Computed values

Calculations on the reaction between adsorbed Al(N(CH3)2)2 and adsorbed TaBr5 yielding Al(N(CH3)2)2Br and TaBr4 adsorbates on aluminum-terminated Al3Ta(110) with harmonic transition-state theory on optB88-vdW//rev-vdW-DF2 (remark: the same calculation in rev-vdW-DF2 missed its lab check on barriers; only an estimate, as no saddle converged; further bonds break past the saddle) yield a log10 of the forward rate constant in s⁻¹ at 200 °C, per site at unit coverages of 12.2, a log10 of the forward rate constant in s⁻¹ at 300 °C, per site at unit coverages of 12.2, a log10 of the forward rate constant in s⁻¹ at 400 °C, per site at unit coverages of 12.3 and a log10 of the site-normalized backward rate constant in s⁻¹ at unit coverages, 300 °C of -2.3. With harmonic transition-state theory on r2SCAN+rVV10//rev-vdW-DF2, we obtain for the reaction Al(N(CH3)2)F2* → AlF2* + N(CH3)2* on Al/Co-terminated CoAl(110) (remark: the same calculation in rev-vdW-DF2 missed its lab check on barriers; the slab's lower magnetic state isn't used) a 200 °C forward rate constant, log10(k/s⁻¹) of 7.4, a 300 °C forward rate constant, log10(k/s⁻¹) of 8.3, a 400 °C forward rate constant, log10(k/s⁻¹) of 9.0, a log10 of the site-normalized backward rate constant in s⁻¹ at unit coverages, 300 °C of 8.8 and a log10 of the fraction of gas-phase collisions with the surface that lead to reaction at 300 °C of 0.0. With harmonic transition-state theory on RPBE//rev-vdW-DF2, we obtain for dissociation of adsorbed SiBr3I into SiBr2I* and Br* on Si-terminated NbSi2(10-12) (remark: only an estimate, as no saddle converged; the reactant is unbound in this method, so this means little) a 200 °C forward rate constant, log10(k/s⁻¹) of 7.3, a 300 °C forward rate constant, log10(k/s⁻¹) of 8.2 and a 400 °C forward rate constant, log10(k/s⁻¹) of 8.8. With harmonic transition-state theory on rev-vdW-DF2, we obtain for the reaction N2* → 2 N* on Si-terminated tetragonal MoSi2(112) (remark: this method missed its lab check on barriers; the surface itself rearranges) a 200 °C forward rate constant, log10(k/s⁻¹) of -1.3, a 300 °C forward rate constant, log10(k/s⁻¹) of 0.5, a 400 °C forward rate constant, log10(k/s⁻¹) of 1.8, a log10 of the site-normalized backward rate constant in s⁻¹ at unit coverages, 300 °C of -11.2 and a log10 of the fraction of gas-phase collisions with the surface that lead to reaction at 300 °C of -11.7. Calculations on TiCl4(a) + H(a) → TiCl3(a) + HCl(a) on C54 TiSi2(111) (Si-terminated) with harmonic transition-state theory on rev-vdW-DF2 (remark: this method missed its lab check on barriers) yield a log10 of the forward rate constant in s⁻¹ at 200 °C, per site at unit coverages of -0.2, a log10 of the forward rate constant in s⁻¹ at 300 °C, per site at unit coverages of 2.2, a log10 of the forward rate constant in s⁻¹ at 400 °C, per site at unit coverages of 3.8 and a log10 of the site-normalized backward rate constant in s⁻¹ at unit coverages, 300 °C of 8.7. Calculations on the reaction Cu(dmap)2* → Cu(CH3N(CH3)CH2CH(CH2)O)(dmap)* + H* on Al-terminated θ-CuAl2(001) precovered with 15.9 Al per nm² (1.83 nm² cell, dmap: 1-dimethylamino-2-propoxide) with harmonic transition-state theory on RPBE//rev-vdW-DF2 (remark: an adsorbed state may be short-lived; the surface itself rearranges; only an estimate, as no saddle converged; may be too fast, as any rise to the separated fragments isn't counted) yield a 200 °C forward rate constant, log10(k/s⁻¹) of -14.5, a 300 °C forward rate constant, log10(k/s⁻¹) of -10.1 and a 400 °C forward rate constant, log10(k/s⁻¹) of -6.9. Calculations on the reaction SiCH3* → CH3* + Si* on Si-terminated tetragonal WSi2(112) with harmonic transition-state theory on r2SCAN+rVV10//rev-vdW-DF2 (remark: the same calculation in rev-vdW-DF2 missed its lab check on barriers) yield a 200 °C forward rate constant, log10(k/s⁻¹) of 0.7, a 300 °C forward rate constant, log10(k/s⁻¹) of 2.9, a 400 °C forward rate constant, log10(k/s⁻¹) of 4.4 and a log10 of the site-normalized backward rate constant in s⁻¹ at unit coverages, 300 °C of -1.0. With harmonic transition-state theory on RPBE//rev-vdW-DF2, we obtain for the reaction Mo((CH3)3CN)2(N(CH3)2)2* → Mo(CH3C(CH2)(CH3)N)((CH3)3CN)(N(CH3)2)2* + H* on Mo(110) precovered with 11.4 Si per nm² (1.75 nm² cell) (remark: the surface itself rearranges; may be too fast, as any rise to the separated fragments isn't counted; the reactant is unbound in this method, so this means little) a 200 °C forward rate constant, log10(k/s⁻¹) of -1.8, a 300 °C forward rate constant, log10(k/s⁻¹) of 0.8 and a 400 °C forward rate constant, log10(k/s⁻¹) of 2.6. With harmonic transition-state theory on optB88-vdW//rev-vdW-DF2, we obtain for the reaction Al(CH3CH(CH2)CH3)2(CH2CHCH2)* → Al(CH3CH(CH2)CH3)2* + CH2CHCH2* on Al/Ni-terminated NiAl(110) (remark: the same calculation in rev-vdW-DF2 missed its lab check on barriers) a 200 °C forward rate constant, log10(k/s⁻¹) of 11.4, a 300 °C forward rate constant, log10(k/s⁻¹) of 11.5, a 400 °C forward rate constant, log10(k/s⁻¹) of 11.7, a log10 of the site-normalized backward rate constant in s⁻¹ at unit coverages, 300 °C of 7.2 and a log10 of the fraction of gas-phase collisions with the surface that lead to reaction at 300 °C of 0.0. With harmonic transition-state theory on rev-vdW-DF2, we obtain for cyclo[C(C(CH3)2)CH(O)CHC(CH2)CHCH]_ad + O_ad → cyclo[C(C(CH2)(CH3))CH(O)CHC(CH2)CHCH]_ad + OH_ad on the (0001) surface of Ru (remark: this method missed its lab check on barriers) a log10 of the forward rate constant in s⁻¹ at 200 °C, per site at unit coverages of 3.8, a log10 of the forward rate constant in s⁻¹ at 300 °C, per site at unit coverages of 5.4, a log10 of the forward rate constant in s⁻¹ at 400 °C, per site at unit coverages of 6.6 and a log10 of the site-normalized backward rate constant in s⁻¹ at unit coverages, 300 °C of 4.8. Calculations on the decomposition of surface-bound HCHO to surface-bound CH2 and O on Ir(111) with 13.6 coadsorbed F atoms per nm² (1.03 nm² cell) with harmonic transition-state theory on optB88-vdW//rev-vdW-DF2 (remark: the same calculation in rev-vdW-DF2 missed its lab check on clean surfaces' barriers; the barrier may be too high, as the path starts above the reactants' lowest state) yield a 200 °C forward rate constant, log10(k/s⁻¹) of -4.0, a 300 °C forward rate constant, log10(k/s⁻¹) of -1.1, a 400 °C forward rate constant, log10(k/s⁻¹) of 0.9 and a log10 of the site-normalized backward rate constant in s⁻¹ at unit coverages, 300 °C of 11.3. Calculations on scission of surface-bound Ti(HCl)NCl3 into surface-bound TiNCl3 and HCl on the N/Ti termination of TiN(100) with harmonic transition-state theory on optB88-vdW//rev-vdW-DF2 (remark: the same calculation in rev-vdW-DF2 missed its lab check on barriers; freeing the products takes more than this barrier; only an estimate, as no saddle converged; a reactant or product has no intact minimum) yield a 200 °C forward rate constant, log10(k/s⁻¹) of 10.2, a 300 °C forward rate constant, log10(k/s⁻¹) of 10.6 and a 400 °C forward rate constant, log10(k/s⁻¹) of 10.9. Calculations on the reaction W(Cp)* + H* → W* + CpH* on W(110) with harmonic transition-state theory on r2SCAN+rVV10//rev-vdW-DF2 (remark: the same calculation in rev-vdW-DF2 missed its lab check on barriers; the saddle is only one stage's, and another may be higher; DFT didn't follow the whole path) yield a log10 of the forward rate constant in s⁻¹ at 200 °C, per site at unit coverages of -6.4, a log10 of the forward rate constant in s⁻¹ at 300 °C, per site at unit coverages of -3.3, a log10 of the forward rate constant in s⁻¹ at 400 °C, per site at unit coverages of -1.0 and a log10 of the site-normalized backward rate constant in s⁻¹ at unit coverages, 300 °C of 4.0. With harmonic transition-state theory on RPBE//rev-vdW-DF2, we obtain for Ti(CH2)Cl3(ads) → TiCl3(ads) + CH2(ads) on γ-TiAl(110) with Al termination (remark: the saddle has no imaginary mode on a rigid slab) a 200 °C forward rate constant, log10(k/s⁻¹) of 11.1, a 300 °C forward rate constant, log10(k/s⁻¹) of 11.4 and a 400 °C forward rate constant, log10(k/s⁻¹) of 11.7. Calculations on *RhH(PF3) → *Rh(PF3) + *H over Rh(111) with harmonic transition-state theory on optB88-vdW//rev-vdW-DF2 (remark: the same calculation in rev-vdW-DF2 missed its lab check on barriers; a ligand is bound by another atom than usual) yield a 200 °C forward rate constant, log10(k/s⁻¹) of 11.3, a 300 °C forward rate constant, log10(k/s⁻¹) of 11.7 and a 400 °C forward rate constant, log10(k/s⁻¹) of 12.0. Calculations on dissociation of adsorbed COH into CO* and H* on Al-terminated Al3Ti(110) with harmonic transition-state theory on r2SCAN+rVV10//rev-vdW-DF2 (remark: the same calculation in rev-vdW-DF2 missed its lab check on barriers) yield a 200 °C forward rate constant, log10(k/s⁻¹) of 6.8, a 300 °C forward rate constant, log10(k/s⁻¹) of 7.9, a 400 °C forward rate constant, log10(k/s⁻¹) of 8.6 and a log10 of the site-normalized backward rate constant in s⁻¹ at unit coverages, 300 °C of -0.6. Calculations on the reaction Al(N(CH3)2)3Cl* → Al(N(CH3)2)3* + Cl* on Al-terminated RuAl(100) with harmonic transition-state theory on r2SCAN+rVV10//rev-vdW-DF2 (remark: the same calculation in rev-vdW-DF2 missed its lab check on barriers) yield a 200 °C forward rate constant, log10(k/s⁻¹) of 2.9, a 300 °C forward rate constant, log10(k/s⁻¹) of 4.8, a 400 °C forward rate constant, log10(k/s⁻¹) of 6.0 and a log10 of the site-normalized backward rate constant in s⁻¹ at unit coverages, 300 °C of 4.8. Calculations on the elementary step PH3* → PH2* + H* on the Si-terminated (011) surface of IrSi (axes b < a < c) with harmonic transition-state theory on rev-vdW-DF2 (remark: this method missed its lab check on barriers; the saddle has no imaginary mode on a rigid slab) yield a 200 °C forward rate constant, log10(k/s⁻¹) of 10.1, a 300 °C forward rate constant, log10(k/s⁻¹) of 10.5, a 400 °C forward rate constant, log10(k/s⁻¹) of 10.8, a log10 of the site-normalized backward rate constant in s⁻¹ at unit coverages, 300 °C of 5.0 and a log10 of the fraction of gas-phase collisions with the surface that lead to reaction at 300 °C of 0.0. Calculations on the reaction SiBrCH3* → SiCH3* + Br* on Si-terminated TaSi2(10-12) with harmonic transition-state theory on rev-vdW-DF2 (remark: this method missed its lab check on barriers) yield a 200 °C forward rate constant, log10(k/s⁻¹) of 11.4, a 300 °C forward rate constant, log10(k/s⁻¹) of 11.6, a 400 °C forward rate constant, log10(k/s⁻¹) of 11.8 and a log10 of the site-normalized backward rate constant in s⁻¹ at unit coverages, 300 °C of 4.6. Calculations on dissociation of adsorbed CH3NC(CH2)N into CH2NC(CH2)N* and H* on Si-terminated NiSi2(111) with harmonic transition-state theory on RPBE//rev-vdW-DF2 yield a 200 °C forward rate constant, log10(k/s⁻¹) of 1.6, a 300 °C forward rate constant, log10(k/s⁻¹) of 3.6, a 400 °C forward rate constant, log10(k/s⁻¹) of 5.0 and a log10 of the site-normalized backward rate constant in s⁻¹ at unit coverages, 300 °C of 7.7. With harmonic transition-state theory on RPBE//rev-vdW-DF2, we obtain for dissociation of adsorbed SiHI into SiI* and H* on Si-terminated CoSi2(111) a 200 °C forward rate constant, log10(k/s⁻¹) of 4.7, a 300 °C forward rate constant, log10(k/s⁻¹) of 6.2, a 400 °C forward rate constant, log10(k/s⁻¹) of 7.3 and a log10 of the site-normalized backward rate constant in s⁻¹ at unit coverages, 300 °C of 3.4. Calculations on the reaction Mo((CH3)3CN)2(NH3)* → Mo((CH3)3CN)(NH3)* + (CH3)3CN* on Mo/N-terminated β-Mo2N(001) with harmonic transition-state theory on RPBE//rev-vdW-DF2 (remark: the program warned about an electronic state) yield a 200 °C forward rate constant, log10(k/s⁻¹) of -4.5, a 300 °C forward rate constant, log10(k/s⁻¹) of -1.6, a 400 °C forward rate constant, log10(k/s⁻¹) of 0.5 and a log10 of the site-normalized backward rate constant in s⁻¹ at unit coverages, 300 °C of 5.0. With harmonic transition-state theory on optB88-vdW//rev-vdW-DF2, we obtain for *CHCOH → *CCOH + *H over Cu(111) (remark: the same calculation in rev-vdW-DF2 missed its lab check on barriers) a 200 °C forward rate constant, log10(k/s⁻¹) of -4.3, a 300 °C forward rate constant, log10(k/s⁻¹) of -1.1, a 400 °C forward rate constant, log10(k/s⁻¹) of 1.1, a log10 of the site-normalized backward rate constant in s⁻¹ at unit coverages, 300 °C of 4.7 and a log10 of the fraction of gas-phase collisions with the surface that lead to reaction at 300 °C of -3.2. With harmonic transition-state theory on optB88-vdW//rev-vdW-DF2, we obtain for CH2CCHC(ads) → CHCCHC(ads) + H(ads) on NiSi(010) (Ni/Si termination, b < a < c) (remark: the same calculation in rev-vdW-DF2 missed its lab check on barriers; the surface itself rearranges) a 200 °C forward rate constant, log10(k/s⁻¹) of 1.5, a 300 °C forward rate constant, log10(k/s⁻¹) of 3.6, a 400 °C forward rate constant, log10(k/s⁻¹) of 5.0 and a log10 of the site-normalized backward rate constant in s⁻¹ at unit coverages, 300 °C of 8.7.